{"compound": "Pb6SSe2Te3", "space_group": "P1", "method": "DFT-LDA", "computed widest gap near the Fermi level [eV]": 0.323, "computed gap between filled and empty levels [eV]": 0.323}
{"compound": "I", "space_group": "C2", "system": "Vac_I (q = 0) defect (site 3 of 4), calculated in a cell of 24 atoms", "method": "PBE0", "computed widest gap near the Fermi level [eV]": 1.577, "computed gap between filled and empty levels [eV]": 0.577, "net spin moment of the cell [μB]": 1, "largest spin moment on one atom [μB]": 0.194, "observed": "undoped I (Cmce): band gap 1.3 eV"}